Sr2Rh2Al in C2/c, no. 15
functional: DFT (r2SCAN)
magnetization M: 0.00 μ_B/atom

Ag2ZnSnSe2S2 in C2, no. 5
functional: G0W0 with spin-orbit coupling
computed E_g: 1.36 eV

Mn3GeC in Pm-3m
functional: PBEsol+DMFT at 600 K with a fixed double counting
DMFT magnetic-ion character of the band-edge states (lesser of the two edge values, 0 if there is no gap or a broad band defines it): 0.00 %
DMFT lasting moment m averaged over the Mn sites: 2.58 μB

Ba(BF4)F in Pmn21
functional: GW (G0W0 from HSE06)
computed E_g: 12.71 eV

BeZnSi2P4 in I-42m
functional: hybrid DFT (HSE06)
computed E_g: 1.55 eV

CF-type CaAl2O4
functional: DFT (r2SCAN)
B_0: 205 GPa

InAl2P3 in Cc, no. 9
functional: DD-RSH-CAM with spin-orbit coupling
offset of the lowest direct gap above the band gap calculated with DD-RSH-CAM: 0.21 eV

RbNa2YI6 in R3, no. 146
functional: r2SCAN+rVV10
formation energy per atom: -1.55 eV per atom

CaMn2As2 in P-3m1, no. 164
functional: DFT (r2SCAN)
maximum on-site magnetic moment: 4.05 μB
J_s: 0.00 T
E(lowest non-FM order) − E(FM): -329 meV per magnetic atom

Ba2Zn(PO4)2 in C2/m, no. 12
functional: hybrid DFT (HSE06)
computed E_g: 5.43 eV

WIr2 in Pnma, no. 62
functional: DFT (r2SCAN)
average volume per atom: 14.6 Å³ per atom

(211) Ba2Cu2O5 surface in Pna2_1, no. 33
functional: r2SCAN+U+rVV10
remark: may be polar
surface energy: 0.88 J/m^2

Y2CuGe4 in P-1
functional: DFT (r2SCAN)
formation energy per atom: -0.63 eV per atom

Mg2Co5B4 in Pbam, no. 55
functional: DFT (r2SCAN)
average volume per atom: 9.4 Å³ per atom

KSi3As3 in Pbam
functional: DFT (r2SCAN)
formation energy per atom: -0.34 eV per atom

SrAs2O6 in P-31m, no. 162
functional: the RPA on formation and cohesion (on r2SCAN's orbitals)
remark: from grey As
formation energy from exact exchange plus RPA correlation (EXX+RPA): -2.059 eV per atom